DFT results

A neutral Zn monovacancy in ZnBaAsF (P4/nmm) (vs. pure elements, 32 atoms/cell) was studied in r2SCAN (remark: doubtful), where its defect formation energy equals 1.92 eV.

A (0001)-oriented slab of TaGe2 (roughly 9 Å in thickness, outermost Ge sites occupied by Si) was studied in WC, where its work function φ equals 4.58 eV.

AlBAs2 (R3m) was studied in LDA, where its a equals 3.646 Å and its lattice parameter c equals 18.46 Å.

Within PBEsol, neutral B at an interstitial site in Al8MoTi3 (Imm2) (calculated in a cell of 24 atoms) is found to have a DOS within ~0.4 eV of E_F of 0.500 states/eV per atom.

Within r2SCAN+rVV10, VOCl (Pmmn) is found to have a total magnetic moment per atom of 0.67 Bohr magnetons per atom.

Bi3Na (Pm-3m) was studied in PBEsol, where its calculated electronic band gap equals 0.00 eV.

A nanosheet of ordered SnSe0.5S1.5 (P-3m1) (3L) was studied in LDA (VWN), where its calculated E_g (direct) equals 1.064 eV.

Within CHGNet 0.3.0+D3(BJ) (machine-learned potential), the (11-20) surface of CdZnS2 (P3m1) (6.0 Å film) is found to have a γ_surf of 0.45 J/m2.

Within r2SCAN+D3(BJ), ordered GaSe0.25S0.75 (Cm) is found to have a hole effective mass m_h* harmonically averaged over directions of 0.419 mₑ.

Ti at the Ta position (site 1 of 2) in Ta2AgLiO6 (R3) (1 of 8 replaced) was studied in PBEsol, where its ΔE_sub equals 1.32 eV.

Ga7As3PSb3 (P1) was studied in PET-OMAD-S (machine-learned potential), where its K_0 equals 58 GPa.

Within PBEsol, ordered PbS0.75Se0.25 (10-10) (R-3m) (slab thickness = 3.6 Å) is found to have a mean nearest-neighbour distance of 2.659 Å, a vertical distance between the film's topmost and bottommost nuclei of 3.355 Å and a smallest interatomic separation of 2.528 Å.

SnCuAu2 (P4mm) was studied in PBEsol, where its a equals 3.518 Å, its lattice parameter c equals 5.626 Å, its ρ equals 13.74 g/cm³, its mean nearest-neighbour distance equals 2.701 Å and its smallest interatomic separation equals 2.700 Å.

A neutral Ti antisite on the vanadium site (6-fold site) in V3TiO8 (Cm) (vs. pure elements, 36 atoms/cell) was studied in PBE, where its defect formation energy equals -1.92 eV.

Within rVV10, a neutral Se vacancy (site 2 of 3) in TaMoSe3Te (P3m1) (24-atom cell) (remark: doubtful: the average over energy may be far from the value at the Fermi level itself, and can even change the other way) is found to have a DOS within ~0.4 eV of E_F of 0.501 states/eV per atom.

Within PBEsol, Be6Te5S (Cm) is found to have a polycrystalline longitudinal sound velocity of 5.029 km/s, a polycrystalline transverse sound velocity of 2.998 km/s and a θ_D from the mean sound velocity of 360.3 K.

The (11-20) surface of FeCo2 (P-6m2) (4.9 Å film) was studied in r2SCAN, where its DOS within ~0.2 eV of E_F equals 0.877 states/eV per atom, its spin polarization near the Fermi level equals -59.84 % and its largest local magnetic moment (spin contribution) equals 3.088 Bohr magnetons.

GeBiSbTe4 (R3m) was studied in MACE-MPA-0 (machine-learned potential) (remark: doubtful: it includes the strain energy of another functional's geometry), where its E_f equals -0.19 eV atom⁻¹.

FeCrTe2 (P-3m1) was studied in LDA (remark: doubtful: it includes the strain energy of another functional's geometry), where its E_f equals 0.16 eV atom⁻¹.

Within LDA, a (0001) film of Co (about 10 Å thick, with Cu for the outermost Co) is found to have a total magnetic moment per atom of 0.89 Bohr magnetons per atom.

Zn at the Mn position in MnSrSbF (P4/nmm) (1 of 8 replaced) was studied in PBEsol, where its calculated largest E_g near the Fermi energy equals 0.294 eV and its calculated ε(lowest unoccupied) − ε(highest occupied) equals 0.294 eV.

P at the S position in Pt2SSe2Te (P3m1) (1 of 4 replaced) was studied in LDA, where its DOS within ~0.4 eV of E_F equals 0.292 states/eV per atom.

Within PBE, half-Heusler SnPdZr (110) (slab thickness = 8.9 Å) is found to have a work function φ of 3.89 eV.

ordered Ga0.5Al0.5Sb (010) (Cm) (slab thickness = 11.2 Å) was studied in PBE, where its work function φ equals 4.27 eV.